Calculated properties

| Crystal | Symmetry | Theory | Result |
|---|---|---|---|
| NbRuPd | Cmcm | r2SCAN | nearest-neighbour Pd–Pd distance 2.68 Å; minimum niobium–ruthenium bond distance d_min 2.69 Å |
| tetragonal SrCuAlGe2 | I-4m2 | r2SCAN | Sr 4d partial density of states at the Fermi level per eV per Sr atom 0.27; Cu 3d partial density of states at the Fermi level per eV per Cu atom 0.12; Al 3p partial density of states at the Fermi level per eV per Al atom 0.17; Ge 4s partial density of states at the Fermi level per eV per Ge atom 0.11; Ge 4p partial density of states at the Fermi level per eV per Ge atom 0.26 |
| Ti2Nb2In | C2/m | r2SCAN | indium 5p occupation number per atom 2.6; centroid of the occupied In 5p PDOS (EF = 0) -2.74 eV |
| Pt3Ga | I4/mcm | r2SCAN | unscreened free-electron (Drude) plasma energy 4.05 eV; solar absorptance αs (opaque) 40 %; luminous transmittance T_lum for a 10 nm thin film 12 %; average interband contribution to Im(ε) in the 800–2500 nm range 40 |
| Sc2Pd4In3 | P-3m1 | r2SCAN | EFG tensor eigenvalue Vzz for Sc 0.84 ×10²¹ V/m²; electric field gradient asymmetry η at the scandium nucleus 0.00; size of the Sc NMR quadrupolar coupling CQ 4.45 MHz; highest ν_NQR(Sc) 0.954 MHz |
| monoclinic Sc2HfNb3N6 | C2/m | r2SCAN | plasma frequency 4.96 eV; RMS Fermi velocity 6.00 ×10⁵ m/s; product of resistivity and mean free path 12.9 ×10⁻¹⁶ Ω m²; lowest free-carrier plasma energy 3.29 eV; highest plasma frequency ωp in any direction 6.17 eV; best-axis ρλ 9.06 ×10⁻¹⁶ Ω m² |
| tetragonal Ti4TaZn5 | P4/mmm | r2SCAN | formation energy from the elements -0.2 eV per atom |
| Sc4NiPd2Zn | R-3m | r2SCAN | mean Bader charge on scandium atoms 1.54 e; mean Bader charge on nickel atoms -1.47 e; mean Bader charge on palladium atoms -1.84 e; mean Bader charge on zinc atoms -1.01 e |
| tetragonal Y2Zr2GaSb | I4mm | r2SCAN | ε2^inter(0.5 eV) 41; ε2^inter(0.75 eV) 33; ε2^inter(1 eV) 26; ε2^inter(1.25 eV) 24; ε2^inter(1.5 eV) 21; ε2^inter(2 eV) 14 |
| triclinic CuCoBrCl3 | P1 | r2SCAN+U+rVV10 | copper 3d occupation number per atom 9.4; centroid of the occupied Cu 3d PDOS (E_VBM = 0) -2.02 eV; cobalt 3d occupation number per atom 7.2; centroid of the occupied Co 3d PDOS (E_VBM = 0) -3.28 eV; bromine 4p occupation number per atom 5.5; centroid of the occupied Br 4p PDOS (E_VBM = 0) -1.73 eV |
| C16H15BrCl3NO2 | P-1 | r2SCAN+rVV10 | EFG tensor eigenvalue Vzz for N -5.79 ×10²¹ V/m²; electric field gradient asymmetry η at the nitrogen nucleus 0.36; size of the N NMR quadrupolar coupling CQ 2.86 MHz; highest ν_NQR(N) 2.40 MHz; EFG tensor eigenvalue Vzz for Br 72.3 ×10²¹ V/m²; electric field gradient asymmetry η at the bromine nucleus 0.06 |
| Au(O2)F4 | P-1 | r2SCAN+rVV10 shifted to the HSE06 gap | direct optical absorption onset E_onset at 10 μm⁻¹ 1.42 eV; maximum theoretical PV efficiency for a 0.5-micrometer-thick absorber (direct absorption only) 30.1 % |